| Formula | Case | Functional | Remark | Harmonic vibrational frequency (intensity-weighted average) [cm^-1] | Morse estimate of the anharmonic vibrational wave number [cm^-1] | Harmonic wavenumber ν̃ of the deuterated analogue (D instead of H) [cm^-1] |
|---|---|---|---|---|---|---|
| amorphous SiO2 slab bearing 4.1 OH per square nanometer of surface | band of the antisymmetric C-H stretch of CH3 bonded to N (the lower in wavenumber of 2 such; 2 modes per cell) at the reacting site before the step O-H* + (O)2Hf(C5H5)(NMe2)* → (O)3Hf(C5H5)* + HNMe2 (earlier: HfCp(NMe2)3 binds at O-H and loses NMe2 as HNMe2, then the grafted group loses NMe2 as HNMe2 to another O-H), 1.5 nm² supercell | r²SCAN+rVV10 | such values missed their lab check in r2SCAN+rVV10; one small patch, and a learned potential made the glass | 3010 | 2879 | 2227 |